| compound | symmetry | case | method | remark | result | experiment |
|---|---|---|---|---|---|---|
| α-SnO | P4/nmm | N on O's site next to a vacancy of O, charge -1, C1 but nearly C2 symmetry, atom: the defect's N, with 4 Sn as neighbours | r²SCAN | - | largest principal self-force constant with all other atoms frozen 14.1 eV/Å²; second-largest eigenvalue of the single-atom Hessian (all other atoms frozen) 11.7 eV/Å²; minimum principal value of the onsite force-constant tensor Φii (all other atoms clamped) 10.2 eV/Å² | - |
| gas-phase dissociative ionization e⁻ + TiCl(NMe2)2 → TiCl(NMe2) + NMe2⁺ (rearranged) + 2 e⁻ | - | - | r²SCAN-D4//ωB97X-D3(BJ) | not checked against measurements | thermochemical threshold at 0 K 9.43 eV | - |
| a-InGaZnO4 obtained at a quenching rate of 3 K ps⁻¹ | - | Ga atom (bonded to 4 O at 1.84 to 1.92 Å), non-defective cell, melt-quench realization 6 | HSE06 on r²SCAN geometries | such values missed their lab check; a learned potential made the glass | ⁷¹Ga quadrupolar coupling constant C_Q 12.2 MHz | - |
| 2H-tungsten disulfide | - | pair made of a carbon dopant on a sulfur site and a carbon dopant on a sulfur site (C_S–C_S), 2H polytype, at the measured lattice, charge -1, D3h symmetry, atom: one of the defect's two C, with 1 C and 3 W as neighbours | r²SCAN | - | Einstein frequency along the stiffest axis (all other atoms fixed) 697 cm^-1; Einstein wavenumber along the intermediate principal axis (all other atoms fixed) 694 cm^-1; single-atom vibrational frequency in the softest direction with all other atoms frozen 588 cm^-1 | - |
| amorphous In-Ga-Zn oxide (In:Ga:Zn = 2:3:1) | - | O atom (bonded to 3 In and 1 Ga; 3.15 Å from the defect) at an O vacancy holding one H (charge +1; as H on metal; the missing O was bonded to 2 In and 2 Ga; nearest metals In at 2.1 Å, Ga at 2.2 Å, Ga at 2.4 Å, In at 2.5 Å and Zn at 2.9 Å) | r²SCAN | not checked against measurements; a learned potential made the glass; without the cell's charged background, about 0.2 eV higher per unit of positive charge; with the core hole its sign may differ | initial-state contribution to the O 1s binding energy shift from the average over O atoms in the defect-free film 0.24 eV; O 1s binding energy shift without final-state effects, relative to the same atom in the absence of the defect -0.04 eV | - |
| hydroxylated α-Al2O3(1-102), with 4.1 terminal OH and 4.1 bridging OH per nm², after replacing 8.2 OH per nm² by Cl | - | removal of one surface atom as AlCl3(g), surface area of 1.22 nm² per cell | RPBE//r²SCAN+rVV10 | not checked against measurements; a rebuilt layer, which a real surface needn't reach; an upper bound; the starting surface has a lower form | ΔE_removal at the most favorable site found, with any ligands drawn from the surface 1.52 eV | - |
| (101)-oriented α-cristobalite SiO2 with a single-silanol surface concentration of 4.9 × 10¹⁴ cm⁻² | - | N atom (in C6H17N3Zr; bonded to 2 C and Zr; one of 2 alike) of the adsorbed product of the step O-Zr(NMe2)3* + O → O-Zr(NMe2)2(NMeCH2)* + OH (earlier: Zr(NMe2)4 binds at O-H and loses NMe2 as HNMe2), adsorbate coverage of 0.61 per nm² | r²SCAN ΔSCF on r²SCAN+rVV10 geometries | its lab check passed, but had no case like this; the product may have lower forms | binding energy Eb of the nitrogen 1s level with respect to the vacuum level of the surface without adsorbates (calibrated to one measured line) 402.70 eV | - |
| regular Si–N bond near the Si3N4/Al0.25Ga0.75N interface on the polar faces | - | 1.1 Å into the amorphous Si3N4 from interface 2, the N face, (000-1), of Al0.25Ga0.75N against Si3N4, total charge 0, reaction: among the atoms of Si-N + a free H atom, a step that forms N-H | r²SCAN | one path at one site in one model; a more direct path may be much lower; an end point may not be fully relaxed; the start is hardly a minimum; more than one step, with one saddle converged; the path dips below its end; only H's modes are counted; not checked against measurements | zero-point energy correction to the forward activation energy, with hydrogen -0.027 eV; zero-point energy of the transition state minus that of the reactant state, with deuterium -0.019 eV; ΔZPE of the reverse barrier with hydrogen -0.240 eV; zero-point energy correction to the reverse barrier for deuterium -0.169 eV; reaction ZPE change, products minus reactants, with ¹H 0.212 eV; ΔZPE of reaction for D 0.150 eV | - |
| nitrided SiO2/4H-SiC(11-20) | - | Si atom (bonded to 1 O at 1.64 Å, 2 N at 1.76 to 1.77 Å and 1 C at 1.85 Å; 3.5 Å from the defect's centre; 0.8 Å into the 4H-SiC from the interface) at interstitial H (charge -1; 3.8 Å into the 4H-SiC from the interface) in a stack | PBEsol ΔSCF on HSE06 geometries | atoms' shifts narrowly missed their lab check; one small model of the interface; the frozen core made Si's shifts 12% too large in test molecules | EB(Si 2p) − ⟨EB⟩(Si 2p inside defect-free 4H-SiC) 0.63 eV; initial-state Si 2p CLS vs. the mean line of the defect-free 4H-SiC interior 0.13 eV; screening term in ΔEB(Si 2p), with the mean line inside the defect-free 4H-SiC taken as zero 0.50 eV | - |
| tungsten substituted for silicon at the (101) twin boundary in MnP-structured NiSi | - | Si substitutional site, 1.8 Å off the boundary plane, 1 solute/1.01 nm² | r²SCAN | not checked against measurements | E_seg vs. substitutional solute in bulk NiSi (E_seg < 0: segregation favored) -0.85 eV | - |
| ClF3 on GaN(0001), top Ga atoms three-quarters NH2-terminated and one-quarter NH3-terminated | - | coverage 0.95 per nm², reacted: split into F2Cl (unbound) and F (on N), 1 Cl-F bond opened | RPBE-D3//r²SCAN+rVV10 | not checked against measurements; the slab has an unscreened polarization field; other products may be lower | ΔE_ads, reactive, from the gas phase (exothermic < 0) -2.13 eV | - |
| SiO2 on biaxially strained Si0.75Ge0.25(110) (in-plane lattice constant of Si) | - | Si dangling bond (backed by three Si, a centre of the Pb family) near the interface, 0.7 Å into the Si0.75Ge0.25 from interface 2, total charge 0, reaction: Si• + HF → Si-F + H | HISS | one path at one site in one model; the released atom ends up bonded, not free; not checked against measurements | initial-state energy relative to the isolated neutral dangling bond and gas-phase HF 0.41 eV; transition-state energy relative to the isolated neutral dangling bond and gas-phase HF 1.57 eV; final-state energy relative to the isolated neutral dangling bond and gas-phase HF 0.29 eV | - |
| cobalt(30-31) | P63/mmc, No. 194 | vicinal, unreconstructed, terrace plane: (10-10), terrace termination: short d12, edge termination: lowest PBEsol energy, min. CN: 8 (Co) | LDA on rescaled PBEsol geometries | not checked against measurements | work function 5.2 eV | Co (phase not stated): work function 5 eV (clean surface in vacuum) |
| O atom in an interstitial position near the boundary between orthorhombic Hf0.5Zr0.5O2(100) and amorphous Al2O3 | - | 4.1 Å from interface 1 in a-Al2O3, bonded to 3 Al for q = 0 and to 3 Al for q = -2 | HSE | one site in one model; a metastable level; its depth differs with its charge; this method missed its lab check | ε(-1/-2) − E_VBM (orthorhombic Hf0.5Zr0.5O2) 1.70 eV; thermodynamic (-1/-2) charge-state transition level below the CB minimum of orthorhombic-phase Hf0.5Zr0.5O2 3.87 eV; -1/-2 trap level above the valence band edge of amorphous Al2O3 1.21 eV; energy from the -1/-2 transition level up to the amorphous Al2O3 CBM 4.22 eV | - |
| Si at the Ir(111)/bcc Ta(110) coincidence interface | - | areal solute density 1/0.77 nm⁻², commensurate 6:5 surface cells, θ = 19.5°, ε(Ta) = 0.8%, -1.3% | r²SCAN | this method missed its lab check; an idealized interface, with no sites tried inside the Ta; the conductor would break within itself first | Rice-Wang change in work of separation per solute atom, solute on the Ta fracture surface (negative if embrittling) -0.09 eV; change in ideal work of separation per area, solute remaining on the Ta surface -0.02 J/m² | - |
| ferroelectric LiTaO3 | R3c | Sn on Ta's site | r²SCAN | - | no. of unpaired electrons for defect charge +1 0.0 | - |